[DFT (r2SCAN)] BaMgPt in Pnma: ΔH_f = -0.72 eV atom⁻¹
[DFT (r2SCAN)] SrPd3 in Pm-3m: ΔH_f = -0.37 eV atom⁻¹